{"formula": "ZrNbCB", "sg": "P4/mmm, No. 123", "xc": "MACE-MPA-0 (machine-learned potential)", "formation energy from the elements [eV per atom]": -0.55}
{"formula": "SrSnO₃", "sg": "Imma, No. 74", "case": "+6.75% shear deformation between [001] and [100]", "xc": "LC-ωPBE", "calculated energy gap [eV]": 9.07, "experiment": "unstrained SrSnO3 (Pnma): band gap 4.16 eV"}
{"formula": "Ba₄MgZn₃Ge₄", "sg": "I-42m, No. 121", "xc": "BEEF-vdW", "volume [Å³/atom]": 27.9}
{"formula": "Mg₂PbSiSb₄", "sg": "I-4, No. 82", "case": "under biaxial strain of +0.8% in the (001) plane", "xc": "PBEsol", "lowest q = 0 optical phonon frequency ν_opt (minus sign if imaginary) [cm^-1]": 33.68}
{"formula": "BeCdSSe", "sg": "Pmm2", "xc": "PBEsol", "remark": "without LO-TO splitting", "highest-frequency Γ mode without LO–TO splitting [cm^-1]": 513}
{"formula": "La₂Fe₂Al₂C", "sg": "C2/m, No. 12", "xc": "PBEsol", "density of states within about 0.4 eV of the Fermi energy [states/eV per atom]": 0.767}
{"formula": "Ba₂Mg₃Ge", "sg": "R-3m, No. 166", "xc": "LDA", "remark": "without LO-TO splitting", "highest-frequency Γ mode without LO–TO splitting [cm^-1]": 297}
{"formula": "LaRhGe", "sg": "P-6m2, No. 187", "xc": "r2SCAN", "volume [Å³/atom]": 22.5}
{"formula": "W₂Se₃Te", "sg": "P3m1, No. 156", "case": "under biaxial strain of +1.5% in the (0001) plane", "xc": "r2SCAN+rVV10", "lowest q = 0 optical phonon frequency ν_opt (minus sign if imaginary) [cm^-1]": 21.44}
{"formula": "Ta3Co3Rh2", "sg": "Amm2", "xc": "r2SCAN+rVV10", "density of states within about 0.4 eV of the Fermi energy [states/eV per atom]": 0.800, "mixing enthalpy with respect to Cmmm Ta₃Rh₅ and Cmmm Ta₃Co₅ [meV/atom]": 29.20}
{"formula": "Zn₂TeS", "sg": "Pmc2₁, No. 26", "xc": "PBEsol", "highest Gamma-point phonon wavenumber of the calculated cell [cm^-1]": 304.3, "mixing enthalpy with respect to P63mc ZnS and P63mc ZnTe [meV/atom]": 41.79}
{"formula": "TiZnIn₂", "sg": "P4/mmm, No. 123", "xc": "r2SCAN+rVV10", "remark": "doubtful", "average vF [10⁵ m/s]": 6.341}